Task: estimate the v2-sregTM result for hexagonal MoNi2 (P6/mmm).
Answer: DOS near EF (about ±0.4 eV) 1.090 states/eV per atom

Q: What does rVV10 give for monoclinic Hf4SnSe9Te (Cm)?
A: The DOS near EF (about ±0.4 eV) is 0.199 states/eV per atom.

Task: estimate the r2SCAN+rVV10 result for a neutral Ni vacancy (next to 7 Ni, 2 Pd and 3 Pt) in monoclinic PtPdNi3 (C2/m) (30-atom supercell).
Answer: DOS near EF (about ±0.4 eV) 1.029 states/eV per atom, spin polarization near EF -64.45 %, total spin magnetic moment of the cell 18.03 Bohr magnetons and largest local spin magnetic moment μ_spin 0.965 Bohr magnetons

Task: estimate the r2SCAN result for Mo substituting for V in D022 VPd3 (I4/mmm) (20% Mo).
Answer: DOS near EF (about ±0.4 eV) 0.827 states/eV per atom, spin polarization near EF 32.98 %, total spin magnetic moment of the cell 5.574 Bohr magnetons and largest local spin magnetic moment μ_spin 1.599 Bohr magnetons

Task: estimate the PBEsol result for the (11-20) surface plane of hexagonal manganese(II) selenide (P63/mmc) (5.6-Å-thick slab) (remark: not the ground state).
Answer: DOS near EF (about ±0.4 eV) 0.808 states/eV per atom, spin polarization near EF -2.36 % and largest local spin magnetic moment μ_spin 3.687 Bohr magnetons

Task: estimate the PBEsol result for Sc substituting for Zr (14-fold site) in Zr6FeSb2 (P31m) (1 in 18).
Answer: DOS near EF (about ±0.4 eV) 0.953 states/eV per atom

Q: What does TM give for a neutral Au vacancy (site 4 of 4) in monoclinic Au8In3 (C2/m) (33-atom supercell)?
A: The DOS near EF (about ±0.4 eV) is 0.314 states/eV per atom.

Q: What does PBEsol give for C substituting for B (6-fold site) in IrB3 (P63/mmc) (1 in 54)?
A: The DOS near EF (about ±0.4 eV) is 0.406 states/eV per atom.

Q: What does PBEsol give for a neutral Lu-on-Al antisite defect (12-fold site) in tetragonal LuCr4Al8 (I4/mmm) (26-atom supercell) (remark: doubtful)?
A: The DOS near EF (about ±0.4 eV) is 0.776 states/eV per atom, the total spin magnetic moment of the cell is 0.041 Bohr magnetons, the largest local spin magnetic moment μ_spin is 0.783 Bohr magnetons and the spin polarization near EF is -0.07 %.

Q: What does HISS give for hexagonal RuSn8 (P-62m)?
A: The DOS near EF (about ±0.4 eV) is 0.441 states/eV per atom.

Task: estimate the rMS-RPBEl result for a free-standing 2D crystal of orthorhombic copper(II) carbodiimide (Cmcm) (N = 2 layers) (remark: doubtful).
Answer: DOS near EF (about ±0.4 eV) 0.201 states/eV per atom

Task: estimate the LDA result for HfTi3Se8 (P-3m1).
Answer: DOS near EF (about ±0.4 eV) 0.338 states/eV per atom

Q: What does TM give for a neutral Pd-on-Hf antisite defect in tetragonal HfFePd6 (P4/mmm) (32-atom supercell)?
A: The DOS near EF (about ±0.4 eV) is 0.777 states/eV per atom, the spin polarization near EF is -18.19 %, the total spin magnetic moment of the cell is 16.81 Bohr magnetons and the largest local spin magnetic moment μ_spin is 3.349 Bohr magnetons.

Task: estimate the PBEsol result for a neutral Se-on-Te antisite in Sn3TeSe3 (P21/m) (28-atom cell).
Answer: DOS near EF (about ±0.4 eV) 0.381 states/eV per atom

Task: estimate the HSE06+D3(BJ) result for Se incorporated on the S sublattice (site 1 of 4) in triclinic WSnS2Te2 (P1) (1 of 8 replaced).
Answer: DOS near EF (about ±0.4 eV) 0.195 states/eV per atom

Q: What does r2SCAN give for a neutral Cu-on-Al antisite defect (next to 6 Al and 4 Cu) in monoclinic ZrCu5Al7 (C2) (26-atom supercell)?
A: The DOS near EF (about ±0.4 eV) is 0.256 states/eV per atom.

Q: What does r2SCAN give for S substituting for Te (4-fold site) in Sc3Te4 (Pbam) (1 in 16)?
A: The DOS near EF (about ±0.4 eV) is 0.387 states/eV per atom.

Q: What does PBEsol give for a neutral Al-on-Ag antisite defect in hexagonal Ta2AgAl3 (P63/mmc) (36-atom supercell)?
A: The DOS near EF (about ±0.4 eV) is 0.303 states/eV per atom.

Q: What does HSE12s give for tetragonal Cu3AsS4?
A: The DOS near EF (about ±0.4 eV) is 0.000 states/eV per atom.

Q: What does optPBE-vdW give for orthorhombic PdPt7Sn (Imm2)?
A: The DOS near EF (about ±0.4 eV) is 1.039 states/eV per atom and the energy relative to the composition-weighted average of Pd8Sn and Pt8Sn in their I4/mmm forms is -0.797 meV per atom.

Q: What does LDA give for Co incorporated on the Ni sublattice in tetragonal U2Ni2Sn (P4/mbm) (dopant: Co, 12.5%)?
A: The DOS near EF (about ±0.4 eV) is 2.048 states/eV per atom, the spin polarization near EF is 18.32 %, the total spin magnetic moment of the cell is 4.682 Bohr magnetons and the largest local spin magnetic moment μ_spin is 0.557 Bohr magnetons.

Q: What does r2SCAN-L give for cubic Ba3Ca (Fm-3m)?
A: The DOS near EF (about ±0.4 eV) is 1.535 states/eV per atom.

Task: estimate the BEEF-vdW result for ZrNiCuAl (P-3m1).
Answer: DOS near EF (about ±0.4 eV) 0.573 states/eV per atom

Q: What does r2SCAN give for a neutral As vacancy in tetragonal LaZrAs (P4/nmm) (24-atom supercell)?
A: The DOS near EF (about ±0.4 eV) is 0.939 states/eV per atom.

Q: What does optB88-vdW give for a neutral Mg vacancy (next to 2 Al and 10 Mg) in trigonal Mg14AlSn (P312) (48-atom supercell)?
A: The DOS near EF (about ±0.4 eV) is 0.447 states/eV per atom.

Task: estimate the rev-vdW-DF2 result for hexagonal W2TiMoTe8 (P-6m2).
Answer: DOS near EF (about ±0.4 eV) 0.247 states/eV per atom

Q: What does r2SCAN+D3(BJ) give for W incorporated on the Ti sublattice in tetragonal TiNb2Ga4 (I4/mmm) (1 of 4 replaced)?
A: The DOS near EF (about ±0.4 eV) is 0.433 states/eV per atom.

Task: estimate the r2SCAN+rVV10 result for Mn substituting for Ti in Ba2Ti2O5 (P4/mmm) (1 in 8).
Answer: DOS near EF (about ±0.4 eV) 0.241 states/eV per atom, spin polarization near EF -30.11 %, total spin magnetic moment of the cell 1.07 Bohr magnetons and largest local spin magnetic moment μ_spin 4.114 Bohr magnetons

Q: What does r2SCAN+SOC give for monoclinic Y3MgZnGa (Cm)?
A: The DOS near EF (about ±0.4 eV) is 0.652 states/eV per atom and the energy relative to the composition-weighted average of Y3Zn2Ga and Y3Mg2Ga in their P-3m1 forms is -12.27 meV per atom.

Q: What does r2SCAN-L give for a neutral Ti vacancy (13-fold site) in Ti6PdSb2 (P31m) (27-atom cell)?
A: The DOS near EF (about ±0.4 eV) is 1.054 states/eV per atom.

Task: estimate the AM05 result for Au incorporated on the Ag sublattice in tetragonal Y2AgSn (P4/mmm) (1 of 8 replaced).
Answer: DOS near EF (about ±0.4 eV) 0.808 states/eV per atom

Task: estimate the r2SCAN result for hexagonal LaNiPt3Ga6 (P-6m2).
Answer: DOS near EF (about ±0.4 eV) 0.341 states/eV per atom, Hill-averaged shear modulus GH 48.96 GPa, isotropic Young's modulus in the Voigt–Reuss–Hill (VRH) scheme 131.5 GPa, elastic stiffness constant C11 200.8 GPa, elastic stiffness constant C12 112.0 GPa and elastic stiffness constant C13 111.8 GPa